[PBEsol] InSn2Te4 in I-42d, (110) surface, 7.4 Å film: surface energy = 0.28 J/m²
[SG4] CaSn₂Bi₂ in No. 63 (remark: doubtful: it includes the strain energy of another functional's geometry): formation energy = -0.38 eV per atom
[r2SCAN] AlB2N2P in I-4m2, (100) surface, 7.4 Å film: ionization potential = 4.42 eV
[LDA] wurtz-stannite MgCu₂SiS₄, Hf substitutional on Cu (Hf_Cu), 1 out of 8: net spin moment of the cell = 1 μB
[r2SCAN+D3(BJ)] HfZr₂TiS₈ in No. 164, P substitutional on S (P_S) (site 1 of 4), 1 out of 24: lattice constant a = 3.603 Å, lattice constant c = 22.95 Å, mean distance from the doped site to its 3 nearest neighbours = 2.547 Å, change in volume per atom = -1.122 %
[r2SCAN] Mg₄As₃ in No. 220: density of states within about 0.4 eV of the Fermi level = 0.490 states/eV per atom
[r2SCAN+rVV10] IrRh in No. 166, Co substitutional on Ir (Co_Ir), 1 out of 16 (remark: doubtful): net spin moment of the cell = 2.303 μB
[vdW-DF-cx] ScRu3Sn2 in P-3m1, neutral Sn vacancy (site 2 of 3), 36-atom cell, from the pure elements (remark: doubtful: it includes the strain energy of another functional's geometry): formation energy = 3.76 eV
[optB88-vdW] IrInO₄(110) surface in No. 109, 7.0 Å thick (remark: doubtful: it includes the strain energy of another functional's geometry): surface energy = 1.33 J/m²
[r2SCAN] WAs2 in C2/m, neutral W interstitial, 36-atom cell: density of states within about 0.4 eV of the Fermi level = 0.392 states/eV per atom
[MS0] Rh₂NiAl₃ in No. 123, neutral vacancy on the Ni sublattice (V_Ni), 24-atom supercell: density of states within about 0.4 eV of the Fermi level = 0.307 states/eV per atom
[r2SCAN+SOC] HfAgGe2 in P4/nmm, (100) surface, 7.7 Å film: work function = 4.58 eV